We ran SOGGA11 on Fe2 Pd1 Te4 (space group C2/m, no. 12) (spins up-up-down-down) and found that its maximum atom-resolved spin moment is 0.791 μB and its energy relative to the FM-initialized state is 25.03 meV per Fe atom. When Au2Cu (space group Cmmm) is calculated with DFT-r2SCAN, the electronic DOS in a window of about ±0.4 eV centered on the Fermi energy is 0.269 states/eV per atom and the energy relative to the I4/mmm ordering is 22.75 meV/atom. We ran DFT (LDA) on Au1 Cs1 Mn1 Te2 (space group Cmme, no. 67) (spins up-up-down) and found that its magnetic moment is 0.33 μB per atom. When Ag1 Cu5 P1 (space group P4/mmm, no. 123) is calculated with PET-OMat-S (machine-learned potential), the volume per atom is 13.5 Å3/atom. We ran DFT-r2SCAN on Ag1 In5 Y6 (space group Cmmm, no. 65) (+1.6% uniaxial strain along [001], other dimensions held) and found that its electronic DOS in a window of about ±0.4 eV centered on the Fermi energy is 0.579 states/eV per atom. We ran DFT-r2SCAN on As4 Hf4 Ir1 Rh3 (space group P-43m, no. 215) and found that its elastic tensor component C44 is 76.59 GPa, its ν_VRH is 0.335, its longitudinal sound velocity vl (polycrystalline) is 4.735 km s⁻¹, its polycrystalline transverse sound velocity is 2.361 km s⁻¹ and its elastic Debye temperature θD is 298.4 K. We ran DFT-r2SCAN on Ge2 Mo1 V2 (space group P4/mbm, no. 127) (+2% biaxial strain in the (110) plane) and found that its relative change in the (110) interplanar spacing is -1.463 %. We ran DFT-r2SCAN on LuGaSn2 (space group P4/nmm) and found that its volume per atom is 22.8 Å3/atom. When Co2 Pt7 (space group P-31m, no. 162) is calculated with DFT-PBEsol (remark: doubtful), the MAE (positive for easy axis) is -0.242 meV/atom and the volumetric magnetocrystalline anisotropy Kmc (positive for easy axis, negative for easy plane) is -2.734 MJ/m³. When delafossite PtCoO2 (+3% uniaxial strain along [0001], other dimensions held) is calculated with DFT-PBEsol, the electronic DOS in a window of about ±0.2 eV centered on the Fermi energy is 0.296 states/eV per atom, the average electron speed at the Fermi level is 4.436 10⁵ m/s, the elastic strain energy is 17.36 meV/atom and the uniaxial stress (tension positive) is 17.85 GPa. When Cu1 Li2 S4 Sb1 (space group Pc, no. 7) (-1% biaxial strain in the (001) plane) is calculated with CHGNet 0.3.0 (machine-learned potential), the elastic strain energy is 0.397 meV/atom and the mean in-plane stress σ∥ (positive = tensile) is -0.335 GPa. When Ca2AsI (space group P3m1) (+1.12% shear strain between [0001] and [1-100]) is calculated with GW (G0W0@PBE), the theoretical energy band gap is 2.95 eV. When L10 NiPt (space group P4/mmm, no. 123) is calculated with DFT-PBEsol, the cell parameter a is 2.678 Å, the unit cell dimension c is 3.575 Å, the mass per unit volume is 16.44 g cm⁻³ and the mean nearest-neighbor separation is 2.604 Å. We ran DFT-HSE06 on Mn2FeSi (space group F-43m) (remark: doubtful) and found that its magnetic moment is 0.50 μB per atom. When Cr3GaTiSe8 (space group R3m) (spins 120° order) is calculated with AM05, the magnetic moment is 0.00 μB per atom. We ran DFT-r2SCAN on Ga2 La1 Pd1 Si1 (space group I4mm, no. 107) and found that its electronic DOS in a window of about ±0.2 eV centered on the Fermi energy is 0.311 states/eV per atom.